Computed values

1. hexagonal TiW2CN2 [P-6m2, No. 187], Bi-for-W substitution, 1 in 8: PBEsol substitution energy E_sub 7.94 eV
2. orthorhombic InAl4P3As2 [Imm2, No. 44], (100) surface, 8.0 Å film: r²SCAN IP 5.64 eV
3. orthorhombic WTiO4 [Pmma, No. 51], (100) surface, 5.9 Å film: WC surface energy per unit area 1.13 J/m2
4. rhombohedral trinickel disulphide, (10-11) surface, 8.1 Å film: r²SCAN density of states within about 0.2 eV of the Fermi energy 0.581 states/eV per atom
5. 4H-stannic selenide, ultrathin sheet, 5 layers: r²SCAN+D3(BJ) (remark: doubtful) EA 5.46 eV [experiment: SnSe2 (P-3m1): electron affinity = 5.18 eV (n-type)]
6. L12 AuCu3, (111) surface, 6.4 Å film: PBEsol computed band-gap energy 0.00 eV [experiment: bulk AuCu3 (Pm-3m): band gap = 0 eV (a metal, no gap)]
7. triclinic YTaBr5Cl3 [P1, No. 1]: PBE+D3(BJ) me* 1.94 m_0
8. orthorhombic GeSi2C2Sn [Imm2, No. 44], (100) surface, 9.3 Å film: r²SCAN electron work function 4.57 eV
9. hexagonal NaSrAs [P-62m, No. 189]: HSE06+D3(BJ) computed max. energy gap near EF 1.741 eV, computed electronic gap between occupied and empty levels 1.741 eV
10. hexagonal KHgSb [P63/mmc, No. 194], (11-20) surface, 4.8 Å film: PBE EA 2.20 eV
11. triclinic Sn3Se2S4 [P-1, No. 2], ultrathin sheet, 1 layer: PBE+D3(BJ) cleavage energy Ecl 0.33 J/m2
12. titanium disilicide, (001)-oriented film, about 7 Å thick: PBEsol electron work function 4.49 eV
13. gallium mononitride, (10-10) surface, 8.3 Å film: PBE surface energy per unit area 1.60 J/m2
14. monoclinic Ti3Cr2N5 [C2/m, No. 12]: PET-OMat-S (machine-learned potential) V/N 9.3 Å³/atom
15. ilmenite-type zinc metagermanate, (11-20) surface, 7.5 Å film: LDA (remark: doubtful: it includes the strain energy of another functional's geometry) surface energy per unit area 1.45 J/m2
16. monoclinic InGa3As2Sb2 [Pm, No. 6], neutral As vacancy (next to 3 Ga and 1 In), 32-atom cell: PBE+D3(BJ) density of states within about 0.4 eV of the Fermi energy 0.192 states/eV per atom
17. wurtzite gallium(III) antimonide [P63mc, No. 186], (10-10) surface, 3.7 Å film: LDA IP 5.09 eV [experiment: GaSb (F-43m): ionisation energy = 4.76 eV]
18. ScGaN2 [P-4m2], O substituting for N, 25% O: PBE computed max. energy gap near EF 1.819 eV, computed electronic gap between occupied and empty levels 0.000 eV
19. orthorhombic Ba2ZnAsBi [Ima2, No. 46]: PBEsol V/N 33.1 Å³/atom
20. trigonal GeBrI [P3m1, No. 156], ultrathin sheet, 3 layers: LDA (remark: doubtful) IP 5.16 eV
21. TiNbAlC [P-3m1], neutral H interstitial, 32-atom cell: LDA maximum atomic displacement in the host lattice 0.076 Å
22. rhombohedral Ge3Si3N8 [R-3m, No. 166]: HSE06@PBE computed max. energy gap near EF 2.966 eV, computed electronic gap between occupied and empty levels 2.966 eV
23. w-boron nitride [P63mc, No. 186], (10-10) surface, 19.9 Å film: PBEsol (remark: doubtful: it includes the strain energy of another functional's geometry) surface energy per unit area 2.27 J/m2
24. rutile tungsten(IV) oxide, (001) surface, 9.3 Å film: PBEsol average nearest-neighbor distance 1.950 Å, film thickness measured between the outermost atomic centers 7.911 Å, minimum interatomic distance 1.914 Å
25. Na2LaLuS4 [C2/m], (010) surface, 10.1 Å film: PBEsol EA 2.69 eV
26. tetragonal MgCu [P4mm, No. 99], (110) surface, 4.4 Å film: PBEsol computed band-gap energy 0.00 eV
27. monoclinic Ge5Si [Cm, No. 8], neutral Ge vacancy (next to 4 Ge), 30-atom cell, Si-rich: LDA formation energy E_f 2.82 eV
28. tetragonal Ta2Nb2CuAgAl10 [I4/mmm, No. 139], neutral Nb vacancy, 32-atom cell: PBE average nearest-neighbor outward relaxation at the defect site 0.076 Å, maximum atomic displacement in the host lattice 0.643 Å
29. InGaP2 [P3m1], (11-20) surface, 8.1 Å film: r²SCAN IP 5.67 eV
30. α-quartz germanium(IV) oxide [P3221, No. 154], (0001) surface, 9.6 Å film: LDA EA 5.03 eV
31. cubic Sn3SiGe4 [P-43m, No. 215], P-for-Ge substitution, 25% P: PBE (remark: doubtful) density of states within about 0.4 eV of the Fermi energy 0.289 states/eV per atom
32. rhombohedral In2Al5 [R-3m, No. 166], (11-20) surface, 6.2 Å film: optB88-vdW electron work function 4.01 eV